Computed values

[DFT (r2SCAN)] Bi3Ge3Y10 (P-62m): yttrium 4d occupation number per atom = 2.1, centroid of the occupied Y 4d PDOS (E_F = 0) = -1.90 eV, germanium 4s occupation number per atom = 1.4, centroid of the occupied Ge 4s PDOS (E_F = 0) = -8.45 eV, germanium 4p occupation number per atom = 3.2, centroid of the occupied Ge 4p PDOS (E_F = 0) = -2.21 eV
[r2SCAN+rVV10] C15H13Br2MnN3 (P-1): incompressibility = 13 GPa
[r2SCAN+rVV10] La5IrS4 (I4/mmm): product of resistivity and electron mean free path along the least favourable axis = 32.5 ×10⁻¹⁶ Ω m²
[DFT (r2SCAN)] PdTi2 (Cmcm): unscreened plasma frequency = 2.26 eV, Fermi-surface rms average of v_F = 1.99 ×10⁵ m/s, figure of merit ρ_0λ = 21.4 ×10⁻¹⁶ Ω m², lowest Drude plasma frequency = 1.69 eV, maximum plasma energy ħω_p = 2.52 eV, resistivity–mean free path product along the best axis = 17.2 ×10⁻¹⁶ Ω m²
[r2SCAN shifted to the HSE06 gap] MnS6Sb2Tl3 (P-1): computed absorption onset relative to the band gap = 0.27 eV, direct absorption onset at α = 10 μm⁻¹ = 1.97 eV, direct optical absorption coefficient α at λ = 589 nm = 16 per μm, ideal solar conversion efficiency of a 0.5 micron thick PV cell without phonon-assisted absorption = 13.3 %
[DFT (r2SCAN)] Pd3PtSc4 (R-3m): mean Bader basin volume V_Bader of Sc = 10.7 Å^3, mean Bader basin volume V_Bader of Pd = 24.1 Å^3, mean Bader basin volume V_Bader of Pt = 27.4 Å^3
[r2SCAN+rVV10] K2MnNp2Se6 (C2/m): potassium 3p occupation number per atom = 6.0, occupied K 3p band centre relative to the VBM = -13.59 eV, manganese 3d occupation number per atom = 5.3, occupied Mn 3d band centre relative to the VBM = -2.69 eV, neptunium 6d occupation number per atom = 2.3, neptunium 5f occupation number per atom = 3.9
[r2SCAN+U] NaCu2CmF8 (I422): energy above the convex hull = 1 meV atom⁻¹, crystal density = 5.90 g/cm^3, net magnetisation = 5 μB per formula unit, formation enthalpy with spin-orbit coupling = -2.867 eV atom⁻¹